Simulation summary

amorphous In-Ga oxide (In:Ga = 1:2), O atom (bonded to 1 In and 2 Ga; 3.47 Å from the defect) at interstitial H (charge -1; as H on metal; nearest metals Ga at 1.7 Å, In at 1.9 Å, Ga at 3.1 Å, Ga at 3.2 Å and In at 3.2 Å) by r2SCAN (remark: not checked against measurements; a learned potential made the glass; usually not the lowest form at this charge; includes a lasting rearrangement of the glass; without the cell's charged background, about 0.2 eV higher per unit of positive charge; with the core hole its sign may differ) → initial-state O 1s binding-energy shift (relative to its element's mean in the defect-free film) -0.17 eV, initial-state O 1s binding-energy shift (relative to the same atom without the defect) -0.01 eV
amorphous Ga-Zn-O with Ga:Zn = 5:1, O atom (bonded to 3 Ga; 2.37 Å from the defect) at interstitial H (charge -1; as a hydroxyl; nearest metals Ga at 2.3 Å, Ga at 2.4 Å, Ga at 2.4 Å, Zn at 2.7 Å and Ga at 3.1 Å) by r2SCAN (remark: not checked against measurements; a learned potential made the glass; metals trap two of the electrons; includes a lasting rearrangement of the glass; without the cell's charged background, about 0.2 eV higher per unit of positive charge; with the core hole its sign may differ) → initial-state O 1s binding-energy shift (relative to its element's mean in the defect-free film) -0.21 eV, initial-state O 1s binding-energy shift (relative to the same atom without the defect) -0.52 eV
amorphous In-Zn-O with In:Zn = 2:1, O atom (bonded to 2 In and 1 Zn; to 3 In and 1 Zn without the defect; 2.86 Å from the defect) at interstitial H (charge -1; as H on metal; nearest metals In at 1.8 Å, In at 1.9 Å, Zn at 2.9 Å, In at 3.0 Å and In at 3.2 Å) by r2SCAN (remark: not checked against measurements; a learned potential made the glass; usually not the lowest form at this charge; without the cell's charged background, about 0.2 eV higher per unit of positive charge; with the core hole its sign may differ) → initial-state O 1s binding-energy shift (relative to its element's mean in the defect-free film) 0.06 eV, initial-state O 1s binding-energy shift (relative to the same atom without the defect) -0.04 eV